crystal  system  method  remark  Cu 2p3/2 binding energy (referenced to the Fermi level, calibrated to one measured line) [eV]  Cu 2p3/2 core-level shift with respect to the substrate line [eV]
adsorbate-free Cu(111)  surface Cu atom (bonded to 9 Cu, and to C of the adsorbate; 0.2 Å above the adsorbate-free surface's top heavy atom) beside the adsorbed product of the step Cu(acac)2 → Cu(acac)* + acac*, areal coverage of 1.14 per square nanometer  PBEsol ΔSCF on r2SCAN+rVV10 geometries  its lab check passed, but had no case like this; the product may have lower forms  932.60  -0.21